Computed values

r2SCAN+rVV10 run on amorphous-phase TeO2, reaction Te-O + H2O → Te-OH + H-O of one molecule with one Te-O bond, at one 2.11 Å bond picked for a low transition state, with the attacked Te bonded to 4 O, and the leaving O to 2 Te at an angle of 125° to the bond, before the molecule comes (remark: a learned potential made the glass) finished: QTAIM charge of the attacked Te center = 2.29 e, leaving O Bader charge = -1.20 e
binary-encounter-Bethe (BEB) theory on G0W0 levels//ωB97X-D3(BJ) run on gaseous ZrCp(NMe2)2, name: (cyclopentadienyl)bis(dimethylamido)zirconium (remark: not checked against measurements) finished: total electron-impact ionization cross section at 8 eV = 0.768 Å², total electron-impact ionization cross section at 10 eV = 2.41 Å², total electron-impact ionization cross section at 12 eV = 4.45 Å², total electron-impact ionization cross section at 15 eV = 8.29 Å², total electron-impact ionization cross section at 20 eV = 16.0 Å², total electron-impact ionization cross section at 30 eV = 26.6 Å²
r2SCAN+rVV10 run on indium- and gadolinium-codoped wurtzite AlN, with 8.33% and 8.33% of cation sites occupied, respectively, stress-free, one quasi-random Al40In4Gd4N48 cell (remark: this method missed its lab check) finished: thickness-mode electromechanical coupling coefficient kt² = 6.7 %
r2SCAN meta-GGA run on 3C-SiC (space group F-43m) with 1.56% of the C atoms replaced by Pb (7.6×10²⁰ cm⁻³), periodic array of neutral dopants, at the undoped r2SCAN lattice, site symmetry -43m (remark: not checked against measurements) finished: ⟨dNN⟩ around Pb = 2.298 Å, off-centre displacement of lead = 0.00 Å, average first-shell distance around the replaced atom in the undoped lattice = 1.887 Å
LAK on r2SCAN geometries run on amorphous GaZnO_x (Ga/Zn = 5/1), O atom (bonded to 4 Ga at 1.87 to 2.20 Å), defect-free, quenched sample 4 (remark: such values missed their lab check; a learned potential made the glass; the sign means little, as η is near 1) finished: C_Q(¹⁷O) = 2.90 MHz
transition-state theory on r2SCAN+rVV10 run on individual Mn atom on the (110) surface of Ag (remark: this method missed its lab check on barriers) finished: jump rate per path in the next-easiest direction after the easiest at 25 °C = 0.00017 s⁻¹, jump rate per path in the next-easiest direction after the easiest at 100 °C = 0.32 s⁻¹, jump rate per path in the next-easiest direction after the easiest at 250 °C = 1600 s⁻¹, jump rate per path in the next-easiest direction after the easiest at 400 °C = 190000 s⁻¹
r2SCAN meta-GGA run on fluorinated monoclinic HfO2(-111), with 18.3 F per nm², after adding 6.1 HF per nm², one impact of a neutral 50 eV Ar atom, incident along the normal, aimed at a point 0.1 Å from the highest Hf atom, on a line that passes 1.11 Å from F 1.6 Å above the top and 1.72 Å from F 1.2 Å above the top, slab at 0 K, at the moment of the greatest force on the projectile (remark: not checked against measurements; one trajectory, not a mean) finished: E_pot relative to the resting slab plus the isolated projectile = 25.54 eV
HSE06 ΔSCF on r2SCAN geometries run on amorphous InZnO_x (In/Zn = 1/2), In atom (neighbours O at 2.13, 2.15, 2.17, 2.19 and 2.46 Å; H at 1.84 Å; nearest metal In at 2.98 Å; 1.84 Å from the defect) at an O vacancy holding one H (charge +1; as H on metal; the missing O was bonded to 3 In and 2 Zn; nearest metals Zn at 1.9 Å, In at 2.1 Å, In at 2.5 Å, In at 2.7 Å and Zn at 2.7 Å) (remark: not checked against measurements; a learned potential made the glass; without the cell's charged background, about 0.2 eV higher per unit of positive charge) finished: In 3d BE shift vs. mean In BE of the defect-free film = -0.14 eV
r2SCAN with a full core hole run on amorphous In-Ga-Zn oxide (In:Ga:Zn = 2:1:3), O atom (of a hydroxyl; neighbours Zn at 2.06 Å (which has 4 O), In at 2.08 Å (5 O), Zn at 2.14 Å (5 O); H at 1.037 Å; 1.04 Å from the defect) at interstitial H (charge +1; as a hydroxyl; nearest metals In at 2.4 Å, Zn at 2.4 Å, Zn at 2.5 Å, Zn at 2.6 Å and Zn at 2.7 Å) (remark: such values missed their lab check; a learned potential made the glass) finished: O K-edge XANES onset shift (same atom, with defect minus without) = 1.11 eV, O K-edge absorption centroid shift relative to the same atom without the defect = 1.23 eV
rev-vdW-DF2 with HSE06 band edges run on Bi1 Sb1 Te3 (space group P2/m, No. 10), As replacing Te, an ordered alloy, on the 2n site with 1 Sb + 2 Bi neighbours at a mean 3.04 Å, with the pure elements as reservoirs (remark: an unsure finite-size correction; not checked against measurements) finished: formation energy ΔEf with the Fermi level at the center of the bandgap = 0.48 eV, stable charge state q at midgap EF = -1 e
DD-RSH-CAM run on zircon (ZrSiO4), As in an interstitial position finished: nearest-neighbor As-O distance (charge state +5) = 1.63 Å, nearest-neighbor As-O distance (charge state +3) = 1.73 Å, nearest-neighbor As-O distance (charge state +1) = 1.91 Å, nearest-neighbor As-O distance (charge state -1) = 1.98 Å, nearest-neighbor As-Si distance (charge state -3) = 2.23 Å, nearest-neighbor As-Si distance (charge state -4) = 2.27 Å
DD-r2SCAN run on cubic Sc2O3 (space group Ia-3, No. 206), Al replacing Sc, on the Sc site with 6 O neighbours at a mean 2.12 Å, net spin 1 μB at charge +1 and 0 μB at charge 0, in a metastable form at charge 0 (remark: such values missed their lab check) finished: effective phonon frequency ħΩ for charge state +1 in the +1/0 configuration coordinate diagram = 41 meV, ΔE_rel at q = 0, initial geometry q = +1 = 1.48 eV, HR factor, q = 0, starting at the q = +1 geometry = 34, effective phonon frequency ħΩ for charge state 0 in the +1/0 configuration coordinate diagram = 40 meV, FWHM at 0 K of the luminescence from electron capture by a centre of charge +1 = 0.58 eV